First-principles data

1. amorphous In-Ga-Zn oxide (In:Ga:Zn = 3:1:1), O atom (bonded to 2 In and 1 Zn at 1.97 to 2.07 Å), defect-free, quenched sample 2: LAK on r²SCAN geometries (remark: such values missed their lab check; a learned potential made the glass) quadrupole coupling C_Q of ¹⁷O 4.04 MHz
2. V2N (divanadium nitride) in #162, vacancy-mediated cobalt diffusion, replacing vanadium, with a vanadium-site vacancy as its partner: optB86b-vdW on r²SCAN geometries (remark: not checked against measurements) solute-vacancy binding energy (positive if they attract) 0.48 eV
3. a 6-atom Cu cluster on Si(100)-(2×1), with one NH2 and one H on each dimer, and every NH2 on the same side of the row, lowest form found, unreacted with the surface: rev-vdW-DF2 (remark: the same calculation in r2SCAN+rVV10 missed its lab check; an atom lies within the surface; a larger cell may hold a lower, longer shape; rests on an intact structure that is metastable against reacting with the surface) energy per atom relative to the bulk metal 1.00 eV, binding energy per atom against free atoms (positive if bound) 2.60 eV, energy to split into adsorbed clusters of 4 and 2 atoms 0.93 eV, energy to split into adsorbed clusters of 3 and 3 atoms 0.62 eV
4. amorphous multicomponent oxide with In, Ga and Zn cations in a mole ratio of 1:3:2, O atom (bonded to 1 In, 1 Ga and 2 Zn; to 1 In, 1 Ga and 1 Zn without the defect; 3.06 Å from the defect) at an O vacancy holding one H (charge -1; as H on metal; the missing O was bonded to 1 In and 2 Ga; nearest metals Ga at 1.5 Å, Ga at 1.7 Å, In at 2.7 Å, Zn at 3.1 Å and In at 3.5 Å): r²SCAN (remark: not checked against measurements; a learned potential made the glass; metals trap two of the electrons, and in HSE06 such forms are almost never as stable as charge +1; without the cell's charged background, about 0.2 eV higher per unit of positive charge; with the core hole its sign may differ) initial-state O 1s binding-energy shift (relative to its element's mean in the defect-free film) -0.27 eV, initial-state O 1s binding-energy shift (relative to the same atom without the defect) -0.15 eV